formula & symmetry & method & result \\
\hline
CoPd12Sn3 & P4/mmm & r²SCAN & electrons per atom (filled shells, Co 3d) 7.5; band centre from the Fermi level (filled shells, Co 3d) -2.82 eV; electrons per atom (filled shells, Pd 4d) 9.4; band centre from the Fermi level (filled shells, Pd 4d) -2.74 eV; electrons per atom (filled shells, Sn 5s) 1.4; band centre from the Fermi level (filled shells, Sn 5s) -7.60 eV \\
PuYBa$_2$S$_6$ & P2$_1$/c & r2SCAN+rVV10 & electrons per atom (filled shells, S 3p) 4.8; band centre from the valence band top (filled shells, S 3p) -1.44 eV \\
AuCN & P6mm & r2SCAN+rVV10 & electrons per atom (filled shells, Au 5d) 9.4; band centre from the valence band top (filled shells, Au 5d) -3.16 eV; electrons per atom (filled shells, C 2p) 2.5; band centre from the valence band top (filled shells, C 2p) -4.62 eV; electrons per atom (filled shells, N 2p) 3.8; band centre from the valence band top (filled shells, N 2p) -4.77 eV \\
IrCoMnNb & Pmmm & r²SCAN & electrons per atom (filled shells, Ir 5d) 8.0; band centre from the Fermi level (filled shells, Ir 5d) -3.98 eV \\
InScY$_2$ & P4/mmm & r²SCAN & electrons per atom (filled shells, Y 4d) 2.1; band centre from the Fermi level (filled shells, Y 4d) -1.26 eV; electrons per atom (filled shells, Sc 3d) 1.7; band centre from the Fermi level (filled shells, Sc 3d) -0.91 eV; electrons per atom (filled shells, In 5s) 1.2; band centre from the Fermi level (filled shells, In 5s) -5.74 eV \\
Pd$_3$La$_2$P$_4$ & P-4m2 & r²SCAN & electrons per atom (filled shells, P 3p) 3.6; band centre from the Fermi level (filled shells, P 3p) -4.10 eV \\
BiPdTi$_4$ & C2/m & r²SCAN & electrons per atom (filled shells, Bi 6p) 3.7; band centre from the Fermi level (filled shells, Bi 6p) -3.89 eV \\
Pd3TlH & Pm-3m & r²SCAN & electrons per atom (filled shells, H 1s) 1.1; band centre from the Fermi level (filled shells, H 1s) -7.00 eV \\